HfTaNbC3 [I4mm, no. 107], Mo_{Nb} center, substitution level 1/5 / r2SCAN+D3(BJ) / substitution energy 1.57 eV
Mg2GeSiO6 [R3, no. 146], Sn_{Mg} center (site 2 of 2), substitution level 1/8 / PBEsol+D3(BJ) (remark: doubtful: it includes the strain energy of another functional's geometry) / substitution energy 5.99 eV
diantimony trisulfide [C2/m, no. 12], Bi_{S} center (3-fold site), substitution level 1/18 / revPBE+D3(BJ) (remark: doubtful: it includes the strain energy of another functional's geometry) / substitution energy 1.27 eV
GaAlPSb [R3m, no. 160], C_{P} center, substitution level 1/7 / MACE-MPA-0 (machine-learned potential) / substitution energy 2.52 eV
CdI2-type platinum(IV) selenide, Te_{Se} center, substitution level 1/18 / LDA (remark: doubtful: it includes the strain energy of another functional's geometry) / substitution energy 0.14 eV
4H-SiC [P63mc], N substituting for C (site 2 of 2), under -1% of biaxial strain in the (0001) plane, 1 in 16 / LDA (remark: doubtful: it includes the strain energy of another functional's geometry) / substitution energy -1.00 eV
PtPdSi [I-4m2, no. 119], Ag_{Pd} center, substitution level 1/8 / SevenNet-0 (machine-learned potential) / substitution energy 1.38 eV
GeSi2 [Cm], B substituting for Si (site 8 of 8), 1 in 16 / SevenNet-0 (machine-learned potential) / substitution energy 0.84 eV
tricopper nitride [Pm-3m, no. 221], C_{N} center, substitution level 1/8 / PET-OMAD-S (machine-learned potential) / substitution energy 1.12 eV
Y2GeSiO7 [Cm, no. 8], Cl_{O} center (site 5 of 5), substitution level 1/21 / SevenNet-l3i5+D3(BJ) (machine-learned potential) / substitution energy 3.77 eV
ZrTiN2 [P4/mmm, no. 123], B_{N} center (next to 2 Ti and 4 Zr), substitution level 1/16 / PBE / substitution energy 2.48 eV
Cd2MnS3 [P3m1, no. 156], P_{S} center (next to 3 Cd and 1 Mn), substitution level 1/12 / MACE-MPA-0 (machine-learned potential) (remark: not the ground state) / substitution energy 1.64 eV
dinickel orthosilicate [Fd-3m, no. 227], In_{Ni} center, substitution level 1/8 / PBE (remark: doubtful) / substitution energy -0.35 eV
RuIrO4 [P-421m, no. 113], Bi_{Ru} center, substitution level 1/4 / MACE-MPA-0 (machine-learned potential) / substitution energy 0.87 eV
InGaAl4N6 [Cm, no. 8], O_{N} center (site 1 of 6), substitution level 1/24 / LDA (remark: doubtful: it includes the strain energy of another functional's geometry) / substitution energy -0.73 eV
marcasite FeS2 [Pnnm], Cl substituting for S, 1 in 16 / PBE / substitution energy 1.18 eV
Bi2RuFeO6 [R3, no. 146], Si_{Bi} center (site 2 of 2), substitution level 1/6 / r2SCAN (remark: not the ground state; doubtful: it includes the strain energy of another functional's geometry) / substitution energy -1.46 eV
Pt4S3Se5 [P3m1, no. 156], I_{S} center (site 1 of 3), substitution level 1/9 / PET-OMat-S (machine-learned potential) (remark: doubtful: it includes the strain energy of another functional's geometry) / substitution energy 0.67 eV
NaLiAg2Cl4 [Pmm2, no. 25], Cd_{Li} center, substitution level 1/4 / PBE (remark: doubtful: it includes the strain energy of another functional's geometry) / substitution energy 3.06 eV
CuAu-ordered InGaP2 [P-4m2, no. 115], Pb_{In} center, substitution level 1/8 / PBE / substitution energy 1.61 eV
Li2MgSi [P-43m, no. 215], Pt_{Li} center (site 1 of 3), substitution level 1/16 / LDA (remark: doubtful: it includes the strain energy of another functional's geometry) / substitution energy -0.98 eV
HfZr2TiSi4 [Pm, no. 6], Mo_{Ti} center, substitution level 1/4 / PBEsol / substitution energy 1.22 eV
LiF2H [R-3m, no. 166], S_{F} center, substitution level 1/16 / SevenNet-0 (machine-learned potential) / substitution energy 5.22 eV
Ga3Al2Sb5 [Cm], Zn substituting for Al (site 2 of 2), 1 in 6 / PBEsol (remark: doubtful: it includes the strain energy of another functional's geometry) / substitution energy 0.66 eV